Computed values

Crystal & Space group & Method & Result \\
\hline
SrAg$_2$Au & No. 160 & r2SCAN & mean atomic volume 24.6 Å^3/atom \\
Gd$_3$Pt$_2$Si$_4$ & No. 12 & r2SCAN & PDOS(E$_F$) of gadolinium 5d orbitals per eV per atom of Gd 0.57; PDOS(E$_F$) of gadolinium 4f orbitals per eV per atom of Gd 0.032; PDOS(E$_F$) of platinum 5d orbitals per eV per atom of Pt 0.22; PDOS(E$_F$) of silicon 3p orbitals per eV per atom of Si 0.26 \\
Li2NpPuF8 & I-4 & r2SCAN+U & n(Pu 5f) per atom summed over filled states 5.2; band center ε_5f − E$_{VBM}$ of occupied Pu states -1.00 eV; n(F 2p) per atom summed over filled states 5.6; band center ε_2p − E$_{VBM}$ of occupied F states -5.81 eV \\
LaYScTe$_3$ & No. 11 & r2SCAN+rVV10 & calculated band gap in the presence of spin-orbit coupling 0.00 eV \\
BaMgZnO$_3$ & No. 63 & r2SCAN & average Bader volume per Ba atom 23.1 Å³; average Bader volume per Mg atom 4.7 Å³; average Bader volume per Zn atom 9.2 Å³; average Bader volume per O atom 14.4 Å³ \\
cobalt ditelluride & No. 205 & r2SCAN & average spin moment per Co atom including induced moments 0.97 μ_B \\
SmZn$_2$ & No. 74 & r2SCAN & bulk modulus 63 GPa \\
TbWC$_2$ & No. 62 & r2SCAN & optical absorption per unit volume of a small spherical particle in water between 400 and 700 nm 14 μm²/μm³; optical absorption per unit volume of a small spherical particle in water between 700 and 1350 nm 6.7 μm²/μm³ \\